Simulation summary

Task: estimate the r²SCAN+rVV10 result for RuCp2 adsorbed on bare β-Mo2N(001) (coverage 0.69 per nm², intact) (remark: partly dissociated, with a bond stretched by over 18%; the surface is metastable, as it has a lower form; a bond of the surface opens).
Answer: shortest adsorbate–surface Ru–Mo distance 2.50 Å, shortest adsorbate–surface C–Mo distance 2.27 Å, shortest adsorbate–surface H–Mo distance 2.05 Å, shortest adsorbate–surface Ru–N distance 2.05 Å, largest change in Ru-C bond length on adsorption 1.779 Å and largest change in C-H bond length on adsorption 0.064 Å

Task: estimate the PBEsol + Landauer transport result for the Σ35 (513)[11-2] symmetric tilt grain boundary in fluorite NiSi2 (remark: the same calculation in r2SCAN missed its lab check on pure metals' clean boundaries; a lower structure may exist).
Answer: area-specific resistance 3.47 fΩ m², mean probability of electron backscattering at the interface 66.8 % and area-normalised Landauer conductance, G/A 0.1928 ×10¹⁵ S/m²

Task: estimate the rev-vdW-DF2 result for tricarbonyl(2,3-dimethylbutadiene)ruthenium adsorbed on TiN(111), with a full layer of O in the places of the next N, and H on one O in three (coverage 1.08 per nm², intact) (remark: not checked against measurements; an idealized termination).
Answer: Ead (negative values indicate attraction to the surface) -0.73 eV

Task: estimate the RPBE result for interstitial F at the coincidence interface of C54 TiSi2(001) with Ti-terminated TiN(111) (one solute atom per 1.38 nm², matched at 7:19 surface cells, rotated by 4.2°, TiN strained by -3.1% and -3.6%, with a the shortest axis and c the longest) (remark: not checked against measurements; an idealized interface, with no sites tried inside the TiN; the host has moments that may be an artifact; the interface was relaxed in a higher electronic state).
Answer: ground-state-site segregation energy from an interstitial site in bulk TiSi2 (negative if energetically favourable) -2.73 eV

Q: What does RPBE on r²SCAN geometries give for Os substituting for Cu at the unstable stacking fault for 1/6[11-2] slip on (111) in Cu (space group Fm-3m, cubic) (remark: not checked against measurements)?
A: The ΔE_seg (site adjacent to the fault plane, nearest position, negative = segregation favored) is 0.045 eV and the segregation energy at the lowest-energy site near the fault (negative = bound) is -0.007 eV.

Q: What does RPBE//r²SCAN+rVV10 give for the removal of one surface atom as PH3(g) on initially bare InP(110), after adsorbing 16.3 H per nm² (1.47 nm² cell) (remark: not checked against measurements; a rebuilt layer, which a real surface needn't reach; an upper bound)?
A: The lowest removal energy found among the sites, with any ligands supplied by the surface is 0.50 eV.

Q: What does PBEsol on HSE06 geometries give for Ti on Si's site next to a vacancy of C in 4H-SiC (space group P63mc) (4H polytype, charge +1, spin 1/2, on the hexagonal site of C and the quasi-cubic site of Si, about Cs symmetry, nucleus: Si with 4 C at 1.88 to 1.93 Å, 4.79 Å from the atom with the most spin)?
A: The atomic spin population (Voronoi partitioning) is 0.018 electrons.

Q: What does PBE0-D3(BJ)/SMD//B3LYP-D4 give for aqueous-phase silicon–nitrogen bond hydrolysis assisted by H2SO4 in silicon nitride modeled as the Si(NH2)3-NHSiH3 cluster (with 3 extra waters treated explicitly, 1 mol L⁻¹ preassembled etchant, via an associative path other than the lowest path identified) (remark: this method missed its lab check; rough, as a constrained structure stands in for a saddle; ωB97M-V's Si-N barriers are far below those from measured etch rates)?
A: The ΔG‡(25 °C, largest rise from reactants or any earlier minimum) is 52.5 kJ mol⁻¹.

Task: estimate the r²SCAN+rVV10 result for antipolar orthorhombic Hf0.5Zr0.5O2 (Pbca) with 6.25% of the cations replaced by Ga and 3.12% of the anions by F (zero stress, one Hf15Zr15Ga2O62F2 special quasirandom structure (SQS)).
Answer: average Bader charge of Ga 2.02 e, average Bader charge of Hf 2.73 e, average Bader charge of Zr 2.69 e, average Bader charge of O -1.35 e and average Bader charge of F -0.80 e

Q: What does HSE give for N substituting for O near the a-HfO2/a-In3GaZn2O8 interface (6.4 Å into the a-In3GaZn2O8 from interface 1) (remark: one site in one model; one charge is only metastable; the glass itself may hold the carrier; includes a wider rearrangement of the stack; this method missed its lab check)?
A: The thermodynamic transition level ε(+2/+1) relative to the valence band maximum of amorphous In3GaZn2O8 is 2.42 eV.

Task: estimate the optB86b-vdW on r²SCAN geometries result for Zn diffusion via vacancies in TaC (space group Fm-3m, cubic) (C-substitutional, in a pair with V_C, rich limits at Δμi = 0 or zero vacancy formation energy, whichever is reached first, without other compounds) (remark: the same calculation in r2SCAN missed its lab check; diffusion in real samples may be far faster).
Answer: Q with thermal equilibrium vacancies (Ta-rich limit) 3.07 eV and Q with thermal equilibrium vacancies (C-rich limit) 3.66 eV

Q: What does BEEF-vdW on rev-vdW-DF2 geometries give for an ordered monolayer of the alcohol C18H38O (R-OH → RO* + ½ H2, R = octadecyl) on clean W(110) (remark: not checked against measurements; a small difference, which magnifies errors)?
A: The ΔE_rxn per additional molecule for a coverage change from 3.54 to 4.04 nm⁻² (exothermic if negative) is -2.1 eV and the ΔE_rxn per additional molecule for a coverage change from 4.04 to 4.72 nm⁻² (exothermic if negative) is -2.9 eV.